With HSE12s, we obtain for a (110)-oriented surface of ordered Cd$_{0.5}$Zn$_{0.5}$S (I-42d, tetragonal) (6.0-Å-thick slab) an ionization energy of 6.67 eV.